Computed values

| Compound | Symmetry | Method | Remark | Magnetic moment [μB/atom] |
|---|---|---|---|---|
| Mg₂GeS₃ | P3̄m1 | DFT-r2SCAN | - | 0.00 |
| Na₄Li₂Lu₄O₉ | P2₁/m | DFT-HSE06 | - | 0.00 |
| Ca₇Si₁₆O₃₉ | R3 | DFT-PBEsol | - | 0.00 |
| ScW₂C₃ | P6₃/mcm | DFT-r2SCAN | - | 0.00 |
| LiCuBe₆Al | R3m | DFT-r2SCAN | - | 0.00 |
| SmScO3 | Pnma | DFT-r2SCAN | 4f moments left out | 0.00 |
| mercuric bromide | Pa3̄ | r2SCAN+rVV10 | - | 0.00 |
| Re₃CO | P3̄m1 | DFT-r2SCAN | - | 0.00 |
| NaAg₃Bi₂Ni₄V₆O₂₄ | C2/c | r2SCAN+U | the magnetic order is undecided | 0.00 |
| ScNi2CuBe2 | Cmmm | DFT-r2SCAN | - | 0.00 |
| Na₃Fe₂RhAs₃ | Pmmn | DFT-r2SCAN | - | 0.00 |
| Ba3GeO | P63/m | HSEsol | - | 0.00 |
| Zn₂CrSe₃ | Imm2 | DFT-r2SCAN | - | 0.67 |
| Rb6PdH2 | C2/m | r2SCAN+rVV10 | - | 0.00 |
| ZnAl₂TiN₄ | Pmn2₁ | DFT-r2SCAN | - | 0.00 |
| iron ditelluride | Pa3̄ | r2SCAN+rVV10 | - | 0.00 |
| HfRu₂Ir₂Ga₂Al | R3m | r2SCAN+rVV10 | - | 0.00 |
| ZnNiSe2 | Pmm2 | DFT-r2SCAN | - | 0.00 |
| Ra3SnS | Pnma | DFT-r2SCAN | - | 0.00 |
| RbKTe₂ | Pbam | r2SCAN+rVV10 | - | 0.00 |
| Sn₄Sb₃ | R3̄m | DFT-r2SCAN | - | 0.00 |
| Ni₆PtO₈ | Fm3̄m | r2SCAN+U+rVV10 | - | 0.00 |
| Tl₂PdSe₂ | Pbam | DFT-HSE06 | - | 0.00 |
| LaPrFeN₂ | Pnma | DFT-r2SCAN | 4f moments left out | 0.47 |